Crystal  Symmetry  Case  Method  Isomer shift at Sb nuclei (InSb standard) [mm/s]  Sb quadrupole coupling constant [mm/s]  Electric field gradient V_zz at Sb [×10²¹ V/m²]  EFG asymmetry (Sb)
Rb3LaSb2O8  P-3m1  121Sb Mössbauer spectrum  r2SCAN  6.19  5.69  -13.0  0.00
As1 Ba1 Ca1 Mg1 Sb1  Cmc2₁, No. 36  Mössbauer hyperfine parameters of 121Sb  r²SCAN+rVV10  1.36  3.03  6.90  0.97
LiRa4Sb3O12  Im-3m  121Sb Mössbauer spectrum  r2SCAN  6.68  13.63  -31.1  0.00
Ca1 Pd3 Sb1  Imma, No. 74  Mössbauer hyperfine parameters of 121Sb  r2SCAN  1.74  -5.42  12.4  0.17
Au2 La1 Sb1  Pmmn, No. 59  Mössbauer hyperfine parameters of 121Sb  r2SCAN  -0.52  -5.37  12.2  0.38
Cu1 Sb2 Ti6  P6̄2m, No. 189  Mössbauer hyperfine parameters of 121Sb  r2SCAN  2.13  -2.77  6.32  0.00
Br1 Cs1 F3 Sb1  P1̄, No. 2  Mössbauer hyperfine parameters of 121Sb  r2SCAN  -5.58  13.84  -31.6  0.19
Fe1 O6 Rh1 Sb1  P3̄1c, No. 163  Mössbauer hyperfine parameters of 121Sb  r2SCAN  6.82  -2.27  5.18  0.00
Ba1 F1 S2 Sb1  P4/nmm, No. 129  Mössbauer hyperfine parameters of 121Sb  r2SCAN  -6.26  12.45  -28.4  0.00
C1 Sb1 Zr3  Cmcm, No. 63  Mössbauer hyperfine parameters of 121Sb  r2SCAN  1.99  -2.40  5.47  0.46
Mg14 Sb1 Zn1  Amm2, No. 38  Mössbauer hyperfine parameters of 121Sb  r2SCAN  -1.07  -1.39  3.16  0.49
Mn1 Sb1 Ti1  Pnma, No. 62  Mössbauer hyperfine parameters of 121Sb  r2SCAN  2.32  -2.93  6.68  0.27
In3GaSb4  P-43m  121Sb Mössbauer spectrum  r²SCAN+rVV10  0.52  -1.62  3.70  0.00
Ca6 Pt1 Sb2  P6̄2m, No. 189  Mössbauer hyperfine parameters of 121Sb  r²SCAN+rVV10  1.47  0.26  -0.59  0.00
Ag1 Ba1 Sb2 Zn1  I4̄m2, No. 119  Mössbauer hyperfine parameters of 121Sb  r²SCAN+rVV10  -0.19  -6.84  15.6  0.56
Ba7InSb2O2  I4/mmm  121Sb Mössbauer spectrum  r²SCAN+rVV10  1.22  2.63  -6.00  0.15